First-principles data

SiMe4 adsorbed on Si(111), with one Cl on each top Si atom, adsorbed without dissociation, 0.87/nm² / r2SCAN+rVV10 / shortest nonbonded distance from adsorbate H to surface Cl 2.92 Å